First-principles data

Al2Pt3Nb (P4/mmm) | r2SCAN meta-GGA | average Bader volume per Nb atom: 13.8 Å3 | average Bader volume per Pt atom: 21.9 Å3 | average Bader volume per Al atom: 5.0 Å3